First-principles data

r2SCAN run on Ta6Mn7 (R-3m) finished: dNN(Mn–Mn) = 2.44 angstrom, dNN(Ta–Ta) = 2.58 angstrom, distance between the nearest tantalum and manganese atoms = 2.77 angstrom
r2SCAN run on MgZnSn intermetallic (P63mc) finished: distance between the nearest zinc and tin atoms = 2.72 angstrom, distance between the nearest magnesium and zinc atoms = 2.81 angstrom
r2SCAN+rVV10 run on SnSb4Se7 (P21/m) finished: distance between the nearest antimony and selenium atoms = 2.58 angstrom, distance between the nearest tin and selenium atoms = 2.77 angstrom
r2SCAN run on Sr3Zn3Ga8 intermetallic (C2/m) finished: distance between the nearest zinc and gallium atoms = 2.61 angstrom, dNN(Ga–Ga) = 2.65 angstrom, distance between the nearest strontium and gallium atoms = 3.21 angstrom